Computed values

Formula; Case; Method; Remark; Mean Born effective charge of W along a [e]; Mean Born effective charge of W along b [e]; Mean Born effective charge of W along c [e]; Mean Born effective charge of O along a [e]; Mean Born effective charge of O along b [e]; Mean Born effective charge of O along c [e]
perovskite CaTiO3 with 1 substitutional W_Ti and 1 V_Ca in 8 formula units; lowest arrangement found, stress-free, space group P1, pseudocubic axes a ≤ b ≤ c; PBEsol on r²SCAN+rVV10 geometries; not checked against measurements; 8.61; 8.38; 8.41; -3.10; -3.03; -3.08